DFT results

underdense amorphous InGaZnO₄ of density 5.53 g/cm³, O atom (of a hydroxyl; neighbours Ga at 1.93 Å (which has 4 O), Zn at 2.03 Å (5 O); H at 0.968 Å; 0.97 Å from the defect) at interstitial H (charge -1; as a hydroxyl; nearest metals Ga at 2.4 Å, Zn at 2.5 Å, In at 3.1 Å, Ga at 3.4 Å and Zn at 3.6 Å) / r2SCAN meta-GGA (remark: such values missed their lab check; a learned potential made the glass; metals trap two of the electrons, and in HSE06 such forms are almost never as stable as charge +1; includes a lasting rearrangement of the glass) / oxygen-17 quadrupolar coupling C_Q: -6.73 MHz / quadrupolar asymmetry: 0.57